DFT results

DFT-r2SCAN gives Li2Ca3NpO6 (C2/m) a formation energy of -2.96 eV per atom.

DFT-HSE06 gives Ce2PaO6 (Immm) a calculated gap of one spin of 4.76 eV.

r2SCAN+rVV10 shifted to the HSE06 gap predicts that Sr3SbAs2 (P-62m) has a refractive index at 589 nm (across c) of 2.84 and a refractive index at 589 nm (along c) of 3.93.

DFT-r2SCAN predicts that La2Ga3Si (Fmmm) has an electrons per atom (filled shells, Ga 4p) of 2.2, a band centre from the Fermi level (filled shells, Ga 4p) of -2.72 eV, an electrons per atom (filled shells, Si 3p) of 2.8 and a band centre from the Fermi level (filled shells, Si 3p) of -3.00 eV.